A Rh-on-C substitution (Rh_C) in 4H-SiC (4H, C k site, -1 charge state, off-center Rh) was studied in DFT (PBEsol) (remark: from a small supercell, whose images affect the defect strongly), where its distance from Rh to Si (the 3 nearest Si among the neighbors of Rh and of its starting site) equals 2.22 Å, its stretching force constant between Rh and Si (the 3 nearest Si among the neighbors of Rh and of its starting site) equals 12.4 eV/Å², its distance from Rh to Si (the 4th nearest Si among the neighbors of Rh and of its starting site) equals 2.24 Å and its stretching force constant between Rh and Si (the 4th nearest Si among the neighbors of Rh and of its starting site) equals 12.6 eV/Å².